DFT results

a-TiO2 (4.1 OH/nm²), reaction MoCl5 → MoCl4* + Cl* (with one of the surface's O pulled off it and onto the Mo), A = 1.46 nm² per cell; optB88-vdW//r²SCAN+rVV10 (remark: r2SCAN+rVV10 missed its lab check on barriers; a higher saddle may lie on the way; includes a surface proton's move; one patch of a glass that a learned potential made; other bonds change too); E_TS − E_IS, with the adsorbed state as initial state (IS): 0.10 eV